First-principles data

crystal	space group	case	functional	net spin moment of the cell [μB]	largest spin moment on one atom [μB]
AgNCO	P21/m	Ni substituting for Ag, 1 in 8	optB88-vdW	1	0.908
γ-Y2Si2O7	-	Sb replacing Si, 1 in every 8 substituted	r2SCAN+D3(BJ)-ATM	1	0.246